formula, system, functional, remark, result
pristine Si(001)(2×1), "band of the Si-H stretch of SiH bonded to three Si (one mode per cell) at the reacting site after the step SbH3(g) → SbH2* + H* (at the two atoms of one dimer (bare Si and bare Si)), 2.4 nm² supercell", GGA-PBEsol, not checked against measurements; the product may have lower forms, "infrared intensity (per cell, field normal to the surface) 8.8 km/mol"
alpha-cristobalite SiO₂ (101) surface carrying 4.9 × 10¹⁴ single silanols/cm², "band of the rock of CH3 bonded to Si (2 modes per cell) at the reacting site after the step O-H* + SiMe2(NMe2)2 → O-SiMe(NMe2)2* + CH4, 1.6 nm² supercell", GGA-PBEsol, "not checked against measurements; the product may have lower forms; rough, from few k-points", "infrared intensity (per cell, summed over both in-plane directions) 170 km/mol"